First-principles data

PBE0-D3(BJ)/SMD//B3LYP-D4 gives the aqueous oxidation of the Si-H bond of SiH(CH3)2-H (a cluster model of hydrogen-rich SiC or SiCO) by HO2⁻ (one-step oxidation pathway at c_etchant = 1 M, model with 3 additional explicit H₂O) (remark: this method missed its lab check; the change with temperature is unreliable) a log10 of the Eyring rate per bond in s⁻¹ (80 °C, 1 mol/L of etchant) of 0.0.